First-principles data

When KCdVCl6 in Cc, monoclinic is calculated with r2SCAN+U+rVV10, the formation energy is -1.62 eV per atom. When ordered Cs0.5Rb0.5TlTe in P-3m1, trigonal is calculated with r2SCAN+rVV10 shifted to the HSE06 gap, the calculated onset above band gap is 0.48 eV, the onset of direct absorption at 10 per μm is 2.54 eV, the direct absorption at 589 nm is 0.00 per μm and the efficiency of an ideal solar cell 0.5 μm thick by direct absorption is 12.7 %. When KCu4AsS4 in P21 is calculated with r2SCAN, the nearest neighbours (Cu–S) is 2.19 Å, the nearest neighbours (As–S) is 2.25 Å and the nearest neighbours (K–S) is 3.13 Å. We ran r2SCAN on WRh2Pd in Pmmn and found that its interband ε2 (3 eV) is 35 and its interband ε2 (5 eV) is 9.7. When LaZr in Pbcm, orthorhombic is calculated with r2SCAN, the quadrupole coupling size (Zr) is 26.0 MHz and the highest NQR line (Zr) is 7.73 MHz. We ran r2SCAN + SOC on C13H10CdCl2N6 in P-1 and found that its valence spin splitting is 0.00 meV, its valence spin splitting coefficient α is 0.00 eV Å, its conduction spin splitting is 0.00 meV and its conduction spin splitting coefficient α is 0.00 eV Å. When CsRbIrF6 in P312 is calculated with r2SCAN shifted to the HSE06 gap, the refractive index at 589 nm (across c) is 1.49 and the refractive index at 589 nm (along c) is 1.47. When VNiPd2As2 in Pmc2_1, orthorhombic is calculated with r2SCAN, the mean Bader basin volume (V) is 10.8 Å³, the mean Bader basin volume (Ni) is 11.7 Å³, the mean Bader basin volume (Pd) is 16.3 Å³ and the mean Bader basin volume (As) is 16.4 Å³.